Calculated properties

Crystal	Symmetry	Functional	Result
K2Ba(O2)2	#139	DFT (r2SCAN)	magnetic moment 0.00 μB/atom
Ag2CuO(SeO3)	#2	r2SCAN+rVV10	calculated least direct gap 0.79 eV
AgInGe2As4	#82	DFT (r2SCAN)	magnetic moment 0.00 μB/atom
Zn2ZrS4	R-3m	r2SCAN+rVV10	formation energy -1.21 eV/atom